Calculated properties

Task: estimate the r2SCAN result for HfTi3O8 in P-1, triclinic.
Answer: r2SCAN gap without SOC 2.87 eV

Task: estimate the r2SCAN result for B2 YbAu.
Answer: Yb-5d N(E_F) per eV per Yb atom 0.66, Yb-4f N(E_F) per eV per Yb atom 0.94 and Au-5d N(E_F) per eV per Au atom 0.063

Task: estimate the r2SCAN+SOC result for MnH3C7O3 in P-1, triclinic.
Answer: SOC-induced valence-band spin splitting 0.00 meV, VB spin-splitting coefficient α 0.00 eV Å, CB spin splitting 0.00 meV and coefficient α of the linear-in-k spin splitting in the conduction band 0.00 eV Å

Task: estimate the r2SCAN result for Sr3P4O13 in P-1.
Answer: ⟨V_Bader⟩(Sr) 17.1 Å^3, ⟨V_Bader⟩(P) 2.8 Å^3 and ⟨V_Bader⟩(O) 16.0 Å^3

Task: estimate the r2SCAN result for Sc7Ni2Te2 in Imm2, orthorhombic.
Answer: total spin magnetic moment with spin-orbit coupling 0.79 μB per formula unit

Q: What does r2SCAN+U give for tetragonal RbCrF3 perovskite?
A: The volume per atom is 15 A^3/atom.

Q: What does r2SCAN give for Zr6Cu5Al in Immm, orthorhombic?
A: The shortest Zr–Cu distance is 2.76 Å and the shortest Zr–Al distance is 2.88 Å.

Task: estimate the r2SCAN result for Ti4NbN2 in R-3m.
Answer: μ_0M_s 0.12 T and spin polarization P at the Fermi energy -9 %